DFT results

When HgNa₂KF₈ in P2/m, No. 10 is calculated with r²SCAN, the magnitude of the spin contribution to the mercury magnetic moment in the presence of SOC is 0.58 Bohr magnetons.
We ran r²SCAN on Ba3GdIrO6 in R-3c and found that its Vzz at the Ir nucleus is 4.44 ×10²¹ V/m², its η of the EFG at Ir is 0.00, its absolute value of eQV_zz/h at the iridium nucleus is 87.6 MHz and its max. NQR freq. (Ir) is 43.8 MHz.
When melt-quenched amorphous 64Bi₂O₃–21La₂O₃–15Nb₂O₅ (mol%) is calculated with r2SCAN+U with HSE06's shift (remark: a learned potential made the glass), the calculated Tauc optical gap is 3.251 eV and the refractive index n at λ = 633 nm is 2.295.
We ran r2SCAN with spin–orbit coupling on MnSnVCl6 in P-31c and found that its orbital moment of Mn for c-axis magnetisation is 0.005 Bohr magnetons and its orbital magnetic moment of manganese with spins along [1 1̄ 0] is 0.005 Bohr magnetons.
We ran r2SCAN+rVV10 on SnLa₄P₂ in Cmcm, No. 63 and found that its shortest La–P bond length is 2.89 Å and its shortest La–Sn bond length is 3.21 Å.
When a film of tetragonal BaCu₂O₂(001) on orthorhombic PrScO₃(101) is calculated with r2SCAN+rVV10, the interface dipole is 0.28 eV.
We ran r²SCAN on the 197Au Mössbauer spectrum of PrAuAl in Pnma and found that its quadrupole splitting ΔEQ of Au is -0.91 mm/s, its Vzz at the Au nucleus is -7.56 ×10²¹ V/m² and its η of the EFG at Au is 0.95.
We ran r2SCAN with spin–orbit coupling on electrons in orthorhombic Sr2Si in Pnma (remark: The undoped crystal's own electrons and holes change the coefficient by 10 μV/K or more up to 10¹⁹ per cm³ at 900 K, and the second set's often at heavier doping and lower temperature too. Those values hang on the gap, and on giving electrons and holes the same relaxation time. r2SCAN usually makes a gap too narrow) and found that its (S²σ/τ)_max at T = 300 K is 6.1 ×10¹⁰ W/(m K² s).
When WCrP2 in Imm2 is calculated with r2SCAN with spin–orbit coupling, the Cr orbital moment for magnetization along the b axis is 0.034 Bohr magnetons and the orbital moment of Cr for c-axis magnetisation is 0.030 Bohr magnetons.
We ran r2SCAN+rVV10 on the 197Au Mössbauer spectrum of AuYSrSe₃ in Cmcm, No. 63 and found that its quadrupole splitting ΔEQ of Au is 1.18 mm/s, its Vzz at the Au nucleus is 10.1 ×10²¹ V/m² and its η of the EFG at Au is 0.81.
We ran r²SCAN on Tb on a GaN(0001̄) substrate and found that its interfacial energy is -2.38 J m⁻².
We ran r2SCAN with HSE06 band edges on W on Ta's site in ZnTa2O6 in P42/mnm and found that its transition level ε(3-/2-) measured from the VBM is 4.29 eV and its transition level ε(3-/2-) measured down from the CBM is 0.18 eV.